{"compound": "SrScAgSe3", "space_group": "Cmcm, no. 63", "method": "MS0", "ΔHf [eV per atom]": -1.50}
{"compound": "ZrSn2S5Se", "space_group": "P3m1", "method": "HSE06+D3(BJ)", "remark": "without LO-TO splitting", "top zone-centre optical mode [cm⁻¹]": 370}
{"compound": "Zr2FeIn", "space_group": "P4/mmm, no. 123", "method": "AM05", "remark": "doubtful: it relaxed to a cell whose proportions differ from the given one's by over 8%", "N(E) within ~0.2 eV of EF [states/eV per atom]": 1.019, "mean magnitude of the group velocity on the Fermi surface [10⁵ m/s]": 2.397, "maximum local spin moment [μ_B]": 0.000}
{"compound": "ordered Mg0.5Cd0.25Zn0.25O", "space_group": "Cm, no. 8", "system": "+1% biaxial strain in the (001) plane, other dimensions held", "method": "r2SCAN meta-GGA", "softest optical mode frequency at q = 0 (negative if unstable) [cm⁻¹]": 78.39, "direction-averaged optical dielectric constant": 3.668, "orientationally averaged refractive index in the long-wavelength limit": 1.915}